Simulation summary

- Pca2_1 ZrO2 (001) slab in vacuum (6 cation layers), polar axis c, 1×2 cell, with 2 × (OH⁻ added on the positive face and H⁺ added on the negative face), doped with 1 La for Zr and 1 interstitial H per 53 Å² cell, dopants in the outermost cation layer at the polarization's positive face: PBEsol on r2SCAN+rVV10 geometries (remark: the same calculation in r2SCAN+rVV10 missed its lab check; includes a rearrangement of a face with the dopants in the middle) E_seg vs. slab center (negative favors segregation) -1.265 eV per La
- free-standing (001) slab of monoclinic (P21/c) Hf0.5Zr0.5O2 with 6 cation layers, Hf and Zr in alternate planes, 2×1 cell, bare, doped with 2 La for Hf and 1 O vacancy per 53 Å² cell, dopants in the second cation layer at the face with the lower vacuum level before doping: LDA on r2SCAN+rVV10 geometries (remark: the same calculation in r2SCAN+rVV10 missed its lab check; the doped film is only metastable) E_seg vs. slab center (negative favors segregation) 0.086 eV per La